Computed values

SrGeF6 [R-3m]; r2SCAN+U ΔSCF, scaled to measurement; estimated E_abs (Eu²⁺, lowest 4f→5d) 3.93 eV
K4NaAlS4 [I-4]; r2SCAN+U ΔSCF, scaled to measurement; estimated E_abs (Eu²⁺, lowest 4f→5d) 1.60 eV
Sr2BeBr6 [C2]; r2SCAN+U ΔSCF, scaled to measurement; estimated E_abs (Eu²⁺, lowest 4f→5d) 3.12 eV
BaCaSiSeS3 [Pnma]; r2SCAN+U ΔSCF, scaled to measurement; estimated E_abs (Eu²⁺, lowest 4f→5d) 2.79 eV